compound; symmetry; system; functional; remark; result
Zn2P2S6; C2/m, No. 12; electrons; HSE06 with spin–orbit coupling; -; "900 K Seebeck coefficient when doped to 1e+18 carriers per cubic centimeter -584 μV/K; 900 K Seebeck coefficient when doped to 1e+19 carriers per cubic centimeter -390 μV/K; 900 K Seebeck coefficient when doped to 1e+20 carriers per cubic centimeter -235 μV/K; 900 K Seebeck coefficient when doped to 1e+21 carriers per cubic centimeter -150 μV/K"
YBiMg2O6; R3; electrons; HSE06 with spin–orbit coupling; -; "900 K Seebeck coefficient when doped to 1e+18 carriers per cubic centimeter -568 μV/K; 900 K Seebeck coefficient when doped to 1e+19 carriers per cubic centimeter -371 μV/K; 900 K Seebeck coefficient when doped to 1e+20 carriers per cubic centimeter -185 μV/K; 900 K Seebeck coefficient when doped to 1e+21 carriers per cubic centimeter -54 μV/K"
Cu2InAlSeS3; P1, No. 1; holes; r2SCAN with spin–orbit coupling; The undoped crystal's own electrons and holes change the coefficient by 10 μV/K or more up to 10¹⁸ per cm³ at 900 K, and the second set's often at heavier doping and lower temperature too. Those values hang on the gap, and on giving electrons and holes the same relaxation time. r2SCAN usually makes a gap too narrow. HSE06 gives these bands a gap of 1.87 eV; "900 K Seebeck coefficient when doped to 1e+18 carriers per cubic centimeter 613 μV/K; 900 K Seebeck coefficient when doped to 1e+19 carriers per cubic centimeter 586 μV/K; 900 K Seebeck coefficient when doped to 1e+20 carriers per cubic centimeter 392 μV/K; 900 K Seebeck coefficient when doped to 1e+21 carriers per cubic centimeter 206 μV/K"
Mg3Si9B36C; R3m; electrons; r2SCAN with spin–orbit coupling; -; "900 K Seebeck coefficient when doped to 1e+18 carriers per cubic centimeter -628 μV/K; 900 K Seebeck coefficient when doped to 1e+19 carriers per cubic centimeter -440 μV/K; 900 K Seebeck coefficient when doped to 1e+20 carriers per cubic centimeter -248 μV/K; 900 K Seebeck coefficient when doped to 1e+21 carriers per cubic centimeter -96 μV/K"
Ag2Ga2Te3Se; C2, No. 5; holes; r2SCAN with spin–orbit coupling; The undoped crystal's own electrons and holes change the coefficient by 10 μV/K or more up to 10¹⁸ per cm³ at 900 K, and the second set's often at heavier doping and lower temperature too. Those values hang on the gap, and on giving electrons and holes the same relaxation time. r2SCAN usually makes a gap too narrow. HSE06 gives these bands a gap of 1.11 eV; "900 K Seebeck coefficient when doped to 1e+18 carriers per cubic centimeter 342 μV/K; 900 K Seebeck coefficient when doped to 1e+19 carriers per cubic centimeter 418 μV/K; 900 K Seebeck coefficient when doped to 1e+20 carriers per cubic centimeter 242 μV/K; 900 K Seebeck coefficient when doped to 1e+21 carriers per cubic centimeter 101 μV/K"
Y2Si(PO4)2(P2O7); P2_12_12, No. 18; holes; r2SCAN with spin–orbit coupling; -; "900 K Seebeck coefficient when doped to 1e+18 carriers per cubic centimeter 792 μV/K; 900 K Seebeck coefficient when doped to 1e+19 carriers per cubic centimeter 594 μV/K; 900 K Seebeck coefficient when doped to 1e+20 carriers per cubic centimeter 396 μV/K; 900 K Seebeck coefficient when doped to 1e+21 carriers per cubic centimeter 201 μV/K"
CaGeO3 perovskite; Pnma; electrons; r2SCAN with spin–orbit coupling; -; "900 K Seebeck coefficient when doped to 1e+18 carriers per cubic centimeter -549 μV/K; 900 K Seebeck coefficient when doped to 1e+19 carriers per cubic centimeter -352 μV/K; 900 K Seebeck coefficient when doped to 1e+20 carriers per cubic centimeter -168 μV/K"
BiInTe; Pnma; electrons; r2SCAN with spin–orbit coupling; The undoped crystal's own electrons and holes change the coefficient by 10 μV/K or more up to 10¹⁹ per cm³ at 600 K and up to 10¹⁹ at 900 K, and the second set's often at heavier doping and lower temperature too. Those values hang on the gap, and on giving electrons and holes the same relaxation time. r2SCAN usually makes a gap too narrow. HSE06 gives these bands a gap of 0.37 eV; "900 K Seebeck coefficient when doped to 1e+18 carriers per cubic centimeter -111 μV/K; 900 K Seebeck coefficient when doped to 1e+19 carriers per cubic centimeter -174 μV/K; 900 K Seebeck coefficient when doped to 1e+20 carriers per cubic centimeter -203 μV/K; 900 K Seebeck coefficient when doped to 1e+21 carriers per cubic centimeter -84 μV/K"
Zn4TeSe3; R3m; holes; r2SCAN with spin–orbit coupling; The undoped crystal's own electrons and holes change the coefficient by 10 μV/K or more up to 10¹⁸ per cm³ at 900 K, and the second set's often at heavier doping and lower temperature too. Those values hang on the gap, and on giving electrons and holes the same relaxation time. r2SCAN usually makes a gap too narrow. HSE06 gives these bands a gap of 1.24 eV; "900 K Seebeck coefficient when doped to 1e+18 carriers per cubic centimeter 456 μV/K; 900 K Seebeck coefficient when doped to 1e+19 carriers per cubic centimeter 321 μV/K; 900 K Seebeck coefficient when doped to 1e+20 carriers per cubic centimeter 135 μV/K"
Ba2PrSbO6; R-3; electrons; r2SCAN with spin–orbit coupling; -; "900 K Seebeck coefficient when doped to 1e+18 carriers per cubic centimeter -666 μV/K; 900 K Seebeck coefficient when doped to 1e+19 carriers per cubic centimeter -468 μV/K; 900 K Seebeck coefficient when doped to 1e+20 carriers per cubic centimeter -273 μV/K; 900 K Seebeck coefficient when doped to 1e+21 carriers per cubic centimeter -105 μV/K"
Cu2GaBS4; I-4, No. 82; holes; HSE06 with spin–orbit coupling; -; "900 K Seebeck coefficient when doped to 1e+18 carriers per cubic centimeter 786 μV/K; 900 K Seebeck coefficient when doped to 1e+19 carriers per cubic centimeter 588 μV/K; 900 K Seebeck coefficient when doped to 1e+20 carriers per cubic centimeter 391 μV/K; 900 K Seebeck coefficient when doped to 1e+21 carriers per cubic centimeter 202 μV/K"
Bi6WO12; R-3; electrons; HSE06 with spin–orbit coupling; -; "900 K Seebeck coefficient when doped to 1e+18 carriers per cubic centimeter -678 μV/K; 900 K Seebeck coefficient when doped to 1e+19 carriers per cubic centimeter -480 μV/K; 900 K Seebeck coefficient when doped to 1e+20 carriers per cubic centimeter -289 μV/K; 900 K Seebeck coefficient when doped to 1e+21 carriers per cubic centimeter -128 μV/K"
ordered Mg0.5Zn0.5O; P3m1, No. 156; holes; HSE06 with spin–orbit coupling; -; "900 K Seebeck coefficient when doped to 1e+18 carriers per cubic centimeter 874 μV/K; 900 K Seebeck coefficient when doped to 1e+19 carriers per cubic centimeter 676 μV/K; 900 K Seebeck coefficient when doped to 1e+20 carriers per cubic centimeter 478 μV/K; 900 K Seebeck coefficient when doped to 1e+21 carriers per cubic centimeter 284 μV/K"
MgCd2S3; Cmc2_1, No. 36; holes; r2SCAN with spin–orbit coupling; -; "900 K Seebeck coefficient when doped to 1e+18 carriers per cubic centimeter 770 μV/K; 900 K Seebeck coefficient when doped to 1e+19 carriers per cubic centimeter 572 μV/K; 900 K Seebeck coefficient when doped to 1e+20 carriers per cubic centimeter 375 μV/K; 900 K Seebeck coefficient when doped to 1e+21 carriers per cubic centimeter 185 μV/K"
Pt9Cu3B5; P-62m, No. 189; holes; HSE06 with spin–orbit coupling; -; "900 K Seebeck coefficient when doped to 1e+18 carriers per cubic centimeter -23 μV/K; 900 K Seebeck coefficient when doped to 1e+19 carriers per cubic centimeter -23 μV/K; 900 K Seebeck coefficient when doped to 1e+20 carriers per cubic centimeter -23 μV/K; 900 K Seebeck coefficient when doped to 1e+21 carriers per cubic centimeter -21 μV/K"
LuHCl; R-3m, No. 166; electrons; r2SCAN with spin–orbit coupling; The undoped crystal's own electrons and holes change the coefficient by 10 μV/K or more up to 10²¹ per cm³ at 300 K, up to 10²¹ at 600 K and up to 10²¹ at 900 K, and the second set's often at heavier doping and lower temperature too. Those values hang on the overlap, and on giving electrons and holes the same relaxation time. r2SCAN can close a real gap. HSE06 gives these bands no gap; "900 K Seebeck coefficient when doped to 1e+18 carriers per cubic centimeter -35 μV/K; 900 K Seebeck coefficient when doped to 1e+19 carriers per cubic centimeter -35 μV/K; 900 K Seebeck coefficient when doped to 1e+20 carriers per cubic centimeter -38 μV/K; 900 K Seebeck coefficient when doped to 1e+21 carriers per cubic centimeter -46 μV/K"
LiYS2; R-3m; holes; r2SCAN with spin–orbit coupling; -; "900 K Seebeck coefficient when doped to 1e+18 carriers per cubic centimeter 711 μV/K; 900 K Seebeck coefficient when doped to 1e+19 carriers per cubic centimeter 513 μV/K; 900 K Seebeck coefficient when doped to 1e+20 carriers per cubic centimeter 318 μV/K; 900 K Seebeck coefficient when doped to 1e+21 carriers per cubic centimeter 153 μV/K"
Bi14O16(SeO4)5; C2; holes; HSE; The holes are so heavy that they may hop rather than move in bands, which the calculation assumes; "900 K Seebeck coefficient when doped to 1e+18 carriers per cubic centimeter 809 μV/K; 900 K Seebeck coefficient when doped to 1e+19 carriers per cubic centimeter 611 μV/K; 900 K Seebeck coefficient when doped to 1e+20 carriers per cubic centimeter 412 μV/K; 900 K Seebeck coefficient when doped to 1e+21 carriers per cubic centimeter 215 μV/K"
CuInTeS; I212121; holes; r2SCAN with spin–orbit coupling; The undoped crystal's own electrons and holes change the coefficient by 10 μV/K or more up to 10¹⁸ per cm³ at 300 K, up to 10¹⁹ at 600 K and up to 10²⁰ at 900 K, and the second set's often at heavier doping and lower temperature too. Those values, of which some even have their sign reversed, hang on the gap, and on giving electrons and holes the same relaxation time. r2SCAN usually makes a gap too narrow. HSE06 gives these bands a gap of 0.71 eV; "900 K Seebeck coefficient when doped to 1e+18 carriers per cubic centimeter -85 μV/K; 900 K Seebeck coefficient when doped to 1e+19 carriers per cubic centimeter 16 μV/K; 900 K Seebeck coefficient when doped to 1e+20 carriers per cubic centimeter 278 μV/K; 900 K Seebeck coefficient when doped to 1e+21 carriers per cubic centimeter 150 μV/K"
ZnSc2Se4; Fd-3m, No. 227; holes; r2SCAN with spin–orbit coupling; The undoped crystal's own electrons and holes change the coefficient by 10 μV/K or more up to 10¹⁸ per cm³ at 600 K and up to 10¹⁹ at 900 K, and the second set's often at heavier doping and lower temperature too. Those values, of which some even have their sign reversed, hang on the gap, and on giving electrons and holes the same relaxation time. r2SCAN usually makes a gap too narrow. HSE06 gives these bands a gap of 0.85 eV; "900 K Seebeck coefficient when doped to 1e+18 carriers per cubic centimeter -38 μV/K; 900 K Seebeck coefficient when doped to 1e+19 carriers per cubic centimeter 238 μV/K; 900 K Seebeck coefficient when doped to 1e+20 carriers per cubic centimeter 238 μV/K; 900 K Seebeck coefficient when doped to 1e+21 carriers per cubic centimeter 98 μV/K"
Ba3P2S8; P-3m1, No. 164; holes; HSE06 with spin–orbit coupling; -; "900 K Seebeck coefficient when doped to 1e+18 carriers per cubic centimeter 681 μV/K; 900 K Seebeck coefficient when doped to 1e+19 carriers per cubic centimeter 483 μV/K; 900 K Seebeck coefficient when doped to 1e+20 carriers per cubic centimeter 291 μV/K; 900 K Seebeck coefficient when doped to 1e+21 carriers per cubic centimeter 146 μV/K"
Na5H7Se4O18; P-1, No. 2; holes; HSE06 with spin–orbit coupling; The holes are so heavy that they may hop rather than move in bands, which the calculation assumes; "900 K Seebeck coefficient when doped to 1e+18 carriers per cubic centimeter 816 μV/K; 900 K Seebeck coefficient when doped to 1e+19 carriers per cubic centimeter 618 μV/K; 900 K Seebeck coefficient when doped to 1e+20 carriers per cubic centimeter 419 μV/K; 900 K Seebeck coefficient when doped to 1e+21 carriers per cubic centimeter 216 μV/K"
ZnSbF7; Imma; electrons; HSE06 with spin–orbit coupling; -; "900 K Seebeck coefficient when doped to 1e+18 carriers per cubic centimeter -594 μV/K; 900 K Seebeck coefficient when doped to 1e+19 carriers per cubic centimeter -396 μV/K; 900 K Seebeck coefficient when doped to 1e+20 carriers per cubic centimeter -206 μV/K; 900 K Seebeck coefficient when doped to 1e+21 carriers per cubic centimeter -65 μV/K"
GaS; P-6m2, No. 187; electrons; r2SCAN with spin–orbit coupling; -; "900 K Seebeck coefficient when doped to 1e+18 carriers per cubic centimeter -718 μV/K; 900 K Seebeck coefficient when doped to 1e+19 carriers per cubic centimeter -519 μV/K; 900 K Seebeck coefficient when doped to 1e+20 carriers per cubic centimeter -322 μV/K; 900 K Seebeck coefficient when doped to 1e+21 carriers per cubic centimeter -136 μV/K"